{"compound": "Sc8C4N", "space_group": "R-3m", "method": "r2SCAN", "volume per atom [A^3/atom]": 16}
{"compound": "BaSc4Ru2Sn", "space_group": "Cmcm", "system": "compare: mixture", "method": "PBEsol against the same mixture relaxed again", "ΔE vs. competing-phase mixture (PBEsol) [meV per atom]": 10}
{"compound": "trigonal cesium gold iodide (Cs3AuI2)", "space_group": "P-3m1, No. 164", "method": "HSEsol", "enthalpy of formation [eV per atom]": -1.2}
{"compound": "pyrochlore Er2O7V2", "method": "HSE06", "remark": "4f moments left out", "net magnetization [μB/atom]": 0.2}
{"compound": "rhombohedral hafnium nickel arsenide (HfNiAs)", "space_group": "R3m, No. 160", "system": "compare: structure", "method": "RPBE", "V_RPBE [A^3/atom]": 16.46, "energy of formation E_f at the RPBE level [eV per atom]": -0.664}
{"compound": "orthorhombic AlPSZn", "space_group": "Pca21, No. 29", "method": "r2SCAN", "enthalpy of formation [eV per atom]": -0.9}
{"compound": "CsNbSe2", "space_group": "P63/mmc", "method": "r2SCAN+rVV10", "net magnetization [μB/atom]": 0.0}
{"compound": "orthorhombic Ge2Hf4SbSi4Te", "space_group": "Amm2, No. 38", "method": "PBEsol", "enthalpy of formation [eV per atom]": -0.6}